Calculated properties

With HSE06, we obtain for Tl₈HgS₄ [R-3m] a calculated band gap with spin-orbit coupling of 0.00 eV.